Simulation summary

According to DFT (PBEsol), the B2 RuV (110) surface in Pm-3m (6.3 Å thick layer) has a D(E) averaged from about 0.2 eV below to about 0.2 eV above E_F of 1.005 states/eV per atom.